Simulation summary

Calculations on a film of rhombohedral GeTe(112̄0) on pyrochlore Ca₂Nb₂O₇(110) with r²SCAN+rVV10 with HSE06 band edges yield a valence offset (film less substrate) of 2.51 eV and a conduction offset (film less substrate) of 0.293 eV. With r²SCAN+rVV10 with HSE06 band edges, we obtain for a film of tetragonal CuGaTe₂(110) on cubic InAs(110) a valence offset (film less substrate) of 0.215 eV and a conduction offset (film less substrate) of 1.12 eV. Calculations on a film of M'-GdTaO₄(001) on monoclinic Lu₂WO₆(100) with r²SCAN+rVV10 with HSE06 band edges (remark: 4f levels left out) yield a valence offset (film less substrate) of -0.240 eV and a conduction offset (film less substrate) of 0.620 eV. With r²SCAN+rVV10 with HSE06 band edges, we obtain for a film of orthorhombic BaZnF₄(110) on cubic Si(100) a valence offset (film less substrate) of -5.04 eV and a conduction offset (film less substrate) of 1.01 eV. With r²SCAN+rVV10 with HSE06 band edges, we obtain for F-43m BP(110) on I-42d CuInTe2(110) a valence offset (film less substrate) of -0.0118 eV and a conduction offset (film less substrate) of 1.11 eV. Calculations on P42/mnm GeO2(110) on P-4m2 AlInAs2(100) [zincblende (110)] with r²SCAN+rVV10 with HSE06 band edges yield a valence offset (film less substrate) of -2.68 eV and a conduction offset (film less substrate) of -0.325 eV. Calculations on a film of tetragonal ZnGa₂Se₄(100) on hexagonal ZnO(112̄0) with r²SCAN+rVV10 with HSE06 band edges yield a valence offset (film less substrate) of -0.550 eV and a conduction offset (film less substrate) of -0.643 eV. Calculations on a film of tetragonal SnO(001) on monoclinic In₆S₇(001) with r²SCAN+rVV10 with HSE06 band edges yield a valence offset (film less substrate) of 0.456 eV and a conduction offset (film less substrate) of -0.00729 eV.